monoclinic TaIr5 (C2/m) by r²SCAN → mean distance from Ir to its 12 nearest neighbours 2.750 Å